Calculated properties

RhH(CO)₄* → Rh(CO)₄* + H* on Rh(111) precovered with 7.9 O/nm², surface cell area 1.01 nm² by harmonic transition-state theory on r²SCAN+rVV10//rev-vdW-DF2 (remark: the same calculation in rev-vdW-DF2 missed its lab check on clean surfaces' barriers; a ligand is bound by another atom than usual; the layer rearranges into a higher form than its reference, and a lower one may exist; an adsorbed state may be short-lived; it may split as it lands; the search may have missed a lower arrangement of the layer; the saddle is mainly another motion than the bond's breaking; the slab's lower magnetic state isn't used; may be too fast, as any rise to the separated fragments isn't counted) => log10 k_f(200 °C) in s⁻¹ 12.3, log10 k_f(300 °C) in s⁻¹ 12.6, log10 k_f(400 °C) in s⁻¹ 12.8
SiH₄* → SiH₃* + H* on acac-precovered Ir(211) (1.6 acac/nm²), 1.82 nm² cell, acac: acetylacetonate by harmonic transition-state theory on r²SCAN+rVV10//rev-vdW-DF2 (remark: the same calculation in rev-vdW-DF2 missed its lab check on clean surfaces' barriers; the layer rearranges into a lower form than its reference; it may split as it lands; the layer has a lower arrangement that the search missed; counts from the reactant's rearranged layer; the search may have missed a lower arrangement of the layer; the saddle is mainly another motion than the bond's breaking; further bonds break past the saddle) => log10 k_f(200 °C) in s⁻¹ 7.8, log10 k_f(300 °C) in s⁻¹ 8.4, log10 k_f(400 °C) in s⁻¹ 8.8
reaction Co(iPr-dad)2* → Co(iPr-dad)* + iPr-dad* on Co/Si-terminated CoSi2(110), iPr-dad: 1,4-diisopropyl-1,4-diazabutadiene by harmonic transition-state theory on RPBE//rev-vdW-DF2 (remark: the reactant is unbound in this method, so this means little) => log10 k_f(200 °C) in s⁻¹ -4.5, log10 k_f(300 °C) in s⁻¹ -1.7, log10 k_f(400 °C) in s⁻¹ 0.2
reaction Ru(PhEt)(chd)* → Ru(PhEt)* + chd* on Ru(0001) precovered with 3.8 NH per nm², 1.59 nm² cell, PhEt: ethylbenzene, chd: 1,3-cyclohexadiene by harmonic transition-state theory on r²SCAN+rVV10//rev-vdW-DF2 (remark: the same calculation in rev-vdW-DF2 missed its lab check on clean surfaces' barriers; the path may rise further; only an estimate, as no saddle converged; may be too fast, as any rise to the separated fragments isn't counted) => log10 k_f(200 °C) in s⁻¹ -7.5, log10 k_f(300 °C) in s⁻¹ -4.1, log10 k_f(400 °C) in s⁻¹ -1.8, base-10 logarithm of the reaction probability per incident gas molecule at 300 °C, if not blocked by the layer -6.9
AlCl₄(ads) → AlCl₃(ads) + Cl(ads) on Al-terminated D023-ZrAl₃(110) by harmonic transition-state theory on optB88-vdW//rev-vdW-DF2 (remark: the same calculation in rev-vdW-DF2 missed its lab check on barriers; no saddle was found on the path) => log10 k_f(200 °C) in s⁻¹ 13.0, log10 k_f(300 °C) in s⁻¹ 13.1, log10 k_f(400 °C) in s⁻¹ 13.1, log10 of the reverse rate constant in s⁻¹ at 300 °C, per site at unit coverages 9.0
SiCl₂F₂* → SiClF₂* + Cl* on the Ni/Si-terminated NiSi(010) surface (lattice parameters b < a < c) by harmonic transition-state theory on RPBE//rev-vdW-DF2 (remark: the reactant is unbound in this method, so this means little) => log10 k_f(200 °C) in s⁻¹ 4.8, log10 k_f(300 °C) in s⁻¹ 6.1, log10 k_f(400 °C) in s⁻¹ 7.0
the reaction CH3CH(CH3)CH3* → CH3C(CH3)CH3* + H* on Al/Ru-terminated RuAl(110) by harmonic transition-state theory on r²SCAN+rVV10//rev-vdW-DF2 (remark: the same calculation in rev-vdW-DF2 missed its lab check on barriers; the slab's lower magnetic state isn't used) => log10 k_f(200 °C) in s⁻¹ 4.6, log10 k_f(300 °C) in s⁻¹ 6.0, log10 k_f(400 °C) in s⁻¹ 7.0, log10 of the reverse rate constant in s⁻¹ at 300 °C, per site at unit coverages 5.8, base-10 logarithm of the reactive sticking coefficient at 300 °C -4.0
*AlBr₂ → *AlBr + *Br over Mo(110) by harmonic transition-state theory on RPBE//rev-vdW-DF2 (remark: no saddle, as the path falls straight to the products) => log10 k_f(200 °C) in s⁻¹ 13.0, log10 k_f(300 °C) in s⁻¹ 12.8, log10 k_f(400 °C) in s⁻¹ 12.7, log10 of the reverse rate constant in s⁻¹ at 300 °C, per site at unit coverages 5.7
*SiH₃CH₃ decomposition to *CH₃ + *SiH₃ over the Si-terminated (110) facet of Mo₃Si already covered by 17.7 F adatoms per nm², surface cell area 1.35 nm² by harmonic transition-state theory on optB88-vdW//rev-vdW-DF2 (remark: the same calculation in rev-vdW-DF2 missed its lab check on clean surfaces' barriers; the surface itself rearranges; the layer rearranges into a higher form than its reference, and a lower one may exist; only an estimate, as no saddle converged) => log10 k_f(200 °C) in s⁻¹ -31.3, log10 k_f(300 °C) in s⁻¹ -24.1, log10 k_f(400 °C) in s⁻¹ -19.0, log10 of the reverse rate constant in s⁻¹ at 300 °C, per site at unit coverages 2.4, base-10 logarithm of the reaction probability per incident gas molecule at 300 °C, if not blocked by the layer -35.8
cleavage of AlCl₃* into AlCl₂* + Cl* on an Al₃Ti(110) slab terminated by Al and pre-covered by 8.6 CH₃ per nm², surface cell area 1.4 nm² by harmonic transition-state theory on optB88-vdW//rev-vdW-DF2 (remark: the same calculation in rev-vdW-DF2 missed its lab check on clean surfaces' barriers; the surface itself rearranges; the layer rearranges into a lower form than its reference; an adsorbed state may be short-lived; the layer has a lower arrangement that the search missed; the barrier may be far too high, as the path may not begin at the reactant's lowest pose; counts from the reactant's rearranged layer; the top may be too high, as its layer is in a higher form than the reactant's; the layer is metastable; only an estimate, as no saddle converged; may be too fast, as any rise to the separated fragments isn't counted) => log10 k_f(200 °C) in s⁻¹ -13.4, log10 k_f(300 °C) in s⁻¹ -9.1, log10 k_f(400 °C) in s⁻¹ -6.0
cleavage of MoO₂Br₂* into MoO₂Br* + Br* on a tetragonal MoSi₂(112) slab terminated by Si and pre-covered by 4.0 N(CH₃)₂ per nm², surface cell area 1.24 nm² by harmonic transition-state theory on r²SCAN+rVV10//rev-vdW-DF2 (remark: the same calculation in rev-vdW-DF2 missed its lab check on clean surfaces' barriers; the surface itself rearranges; the saddle has no imaginary mode on a rigid slab; may be too fast, as any rise to the separated fragments isn't counted) => log10 k_f(200 °C) in s⁻¹ 8.9, log10 k_f(300 °C) in s⁻¹ 9.5, log10 k_f(400 °C) in s⁻¹ 10.0
AlH(CH₃)I* → AlH(CH₃)* + I* step on the (001) face of Al/Cu-terminated η2-CuAl, indexed with b < c < a by harmonic transition-state theory on rev-vdW-DF2 (remark: this method missed its lab check on barriers) => log10 k_f(200 °C) in s⁻¹ 10.6, log10 k_f(300 °C) in s⁻¹ 11.0, log10 k_f(400 °C) in s⁻¹ 11.3, log10 of the reverse rate constant in s⁻¹ at 300 °C, per site at unit coverages 9.7, base-10 logarithm of the reactive sticking coefficient at 300 °C 0.0
the reaction H2* → 2 H* on Al-terminated θ-CuAl2(001) precovered with 21.9 H per nm², 1.46 nm² cell by harmonic transition-state theory on optB88-vdW//rev-vdW-DF2 (remark: the same calculation in rev-vdW-DF2 missed its lab check on clean surfaces' barriers; a stray imaginary mode, so a lower structure may lie near; the surface itself rearranges; the layer rearranges into a higher form than its reference, and a lower one may exist) => log10 k_f(200 °C) in s⁻¹ -6.4, log10 k_f(300 °C) in s⁻¹ -3.8, log10 k_f(400 °C) in s⁻¹ -1.9
the reaction Al(CH3)2Cl* → Al(CH3)Cl* + CH3* on Al/Ni-terminated NiAl(110) precovered with 2.4 dmap per nm², 1.64 nm² cell, dmap: 1-dimethylamino-2-propoxide by harmonic transition-state theory on RPBE//rev-vdW-DF2 (remark: the layer has a lower arrangement that the search missed; the barrier may be too high, as the path starts above the reactants' lowest state; the layer rearranges into a higher form than its reference, and a lower one may exist; may be too fast, as any rise to the separated fragments isn't counted) => log10 k_f(200 °C) in s⁻¹ 6.0, log10 k_f(300 °C) in s⁻¹ 7.1, log10 k_f(400 °C) in s⁻¹ 7.9
splitting of chemisorbed CH₂CHCC into adsorbed CHCHCC and a hydrogen adatom on Al-terminated Ni₂Al₃(101̄1) by harmonic transition-state theory on RPBE//rev-vdW-DF2 => log10 k_f(200 °C) in s⁻¹ -0.3, log10 k_f(300 °C) in s⁻¹ 2.1, log10 k_f(400 °C) in s⁻¹ 3.8, log10 of the reverse rate constant in s⁻¹ at 300 °C, per site at unit coverages 2.9
reaction AlH3(N(CH3)3)* → AlH3* + N(CH3)3* on Al-terminated Al3Ta(110) precovered with 17.2 Al per nm², surface cell area 1.4 nm² by harmonic transition-state theory on optB88-vdW//rev-vdW-DF2 (remark: the same calculation in rev-vdW-DF2 missed its lab check on clean surfaces' barriers; may be too fast, as any rise to the separated fragments isn't counted) => log10 k_f(200 °C) in s⁻¹ 5.8, log10 k_f(300 °C) in s⁻¹ 7.1, log10 k_f(400 °C) in s⁻¹ 8.0, base-10 logarithm of the reactive sticking coefficient at 300 °C -4.5